DFT results

Formula & System & Functional & Remark & Harmonic frequency ω [cm-1] \\
\hline
Q³ α-cristobalite SiO$_2$(101) surface (4.9 SiOH nm⁻²) & band of the Si-O stretch of O bonded to Hf and Si (mixed with the bend of OH bonded to Si; the higher in wavenumber of 2 such; one mode per cell) at the reacting site after the step Hf-O-H* + SiH(NMe2)3 → Hf-O-SiH(NMe2)2* + HNMe2 (earlier: HfCl4 binds at O-H and loses Cl as HCl, then H2O replaces the grafted group's Cl with OH, releasing HCl (three times)), 1.6 nm² surface cell & r²SCAN+rVV10 & such values missed their lab check in r2SCAN+rVV10; the product may have lower forms & 1059 \\